Computed values

We ran ωB97M-V//ωB97X-D3(BJ) on gaseous Ge(dmae)2 (name: bis(2-dimethylaminoethoxo)germanium) and found that its change in the cation's energy on relaxing from the neutral's geometry is -0.86 eV.
When gaseous Fe(CO)4(PF3) (name: tetracarbonyl(trifluorophosphine)iron) is calculated with ωB97M-V//ωB97X-D3(BJ), the change in the cation's energy on relaxing from the neutral's geometry is -0.93 eV.
When gaseous AsMe2(OiPr) (name: isopropoxydimethylarsine) is calculated with ωB97M-V//ωB97X-D3(BJ), the change in the cation's energy on relaxing from the neutral's geometry is -0.73 eV.
We ran ωB97M-V//ωB97X-D3(BJ) on gaseous PH2(NiPr2) (name: (diisopropylamino)phosphine) (remark: the ion is at best metastable) and found that its change in the cation's energy on relaxing from the neutral's geometry is -0.68 eV.
When gaseous AsCl2(OiPr) (name: dichloro(isopropoxy)arsine) is calculated with ωB97M-V//ωB97X-D3(BJ) (remark: the ion is at best metastable), the change in the cation's energy on relaxing from the neutral's geometry is -0.76 eV.
When gaseous BH2(NiPr2) (name: (diisopropylamino)borane) is calculated with ωB97M-V//ωB97X-D3(BJ), the change in the cation's energy on relaxing from the neutral's geometry is -0.42 eV.
When gaseous Co(vtms)(CO)2(NO) (name: dicarbonyl(nitrosyl)(vinyltrimethylsilane)cobalt) is calculated with ωB97M-V//ωB97X-D3(BJ) (remark: spin-contaminated), the change in the cation's energy on relaxing from the neutral's geometry is -0.67 eV and the change in the anion's energy on relaxing from the neutral's geometry is -0.57 eV.
We ran ωB97M-V//ωB97X-D3(BJ) on gaseous NbF5(OMe2) (name: (dimethyl ether)pentafluoroniobium) and found that its change in the cation's energy on relaxing from the neutral's geometry (the cation is in loosely held pieces) is -1.19 eV and its change in the anion's energy on relaxing from the neutral's geometry is -0.80 eV.